Simulation summary

formula	symmetry	system	method	result
Ga5AlN5Sb	Cm	-	SevenNet-l3i5 (machine-learned potential)	min. optical phonon freq. at Γ (imag. as negative) 55.44 cm^-1
MgZnO2	P4/mmm	-	LDA	min. optical phonon freq. at Γ (imag. as negative) 188.3 cm^-1; direction-averaged optical dielectric constant 4.201
Au3Cu3Sn2	Amm2	-	PET-OMat-S (machine-learned potential)	min. optical phonon freq. at Γ (imag. as negative) 21.17 cm^-1
ordered ZnS0.5Te0.5	R3m	+2.25% uniaxial strain along [0001], other dimensions held	PBE	min. optical phonon freq. at Γ (imag. as negative) 55.41 cm^-1
Ga2Al3As5	R3m	-	PET-MAD-S 1.6 (machine-learned potential)	min. optical phonon freq. at Γ (imag. as negative) 45.23 cm^-1
Ga3AlSb2As2	P-4m2	-	PBEsol	min. optical phonon freq. at Γ (imag. as negative) 48.40 cm^-1
GeCSi10	Cm	+2.25% shear strain between [010] and [001]	GFN1-xTB (tight binding)	min. optical phonon freq. at Γ (imag. as negative) 39.46 cm^-1
In2PN	P-4m2	-	MACE-MPA-0+D3(BJ) (machine-learned potential)	min. optical phonon freq. at Γ (imag. as negative) 77.85 cm^-1